Computed values

Zr2PdAuGa4 (Amm2, No. 38) was studied in MACE-MPA-0 (machine-learned potential), where its average volume per atom equals 17.5 Å3/atom.
NaLi2CrF6 (R-3, No. 148) (keeping the NaLi2MoF6 lattice) was studied in HSE06, where its largest single-site spin moment (m_max) equals 2.873 μ_B.
Within SevenNet-l3i5 (machine-learned potential), MnNi6In (P4/mmm, No. 123) (remark: without LO-TO splitting) is found to have a top zone-centre optical mode of 272 cm⁻¹.
Within WC, Cu2SnTe3 (Imm2, No. 44) (under an applied pressure of 2 GPa) is found to have an average DOS within approximately ±0.2 eV of the Fermi level of 0.129 states/eV per atom.
La4AsPTe2 (Pmm2, No. 25) was studied in HSE06, where its average DOS within approximately ±0.2 eV of the Fermi level equals 0.285 states/eV per atom.
Within MACE-MPA-0 (machine-learned potential), V5Ni (P63/mmc, No. 194) is found to have a G_Hill of 41.34 GPa, a polycrystalline Young's modulus (Hill) of 112.4 GPa, a C11 of 195.0 GPa, a C12 of 96.91 GPa, a C13 of 113.5 GPa and a C33 of 165.6 GPa.
AgPbOBr (P4/nmm, No. 129) (under an applied pressure of 3 GPa) was studied in LDA, where its computed minimum direct band gap equals 0.338 eV.
Ag2ZnAl2S5 (Cm, No. 8) was studied in evGW0@r2SCAN, where its computed energy gap equals 2.62 eV.
ScHfCu4Ga2 (P4/mmm, No. 123) was studied in rMS-RPBEl (remark: doubtful: it includes the strain energy of another functional's geometry), where its heat of formation equals -0.16 eV/atom.
Ti2O3 (Ia-3, No. 206) was studied in r2SCAN, where its net magnetic moment μ equals 0.40 μ_B/atom.
Mo3WTe8 (Imm2) was studied in r2SCAN+rVV10, where its average volume per atom equals 25.8 Å3/atom.
Within LDA, P4SO6 (P21/c, No. 14) (under an applied pressure of 3 GPa) is found to have an effective mass of electrons of 1.21 m_0.